AgCd2GaS4 (I-42m), (101) facet by r2SCAN → surface formation energy 0.49 J/m²
RhIr2 (Immm), (110) facet by r2SCAN → E_vac − E_F 5.40 eV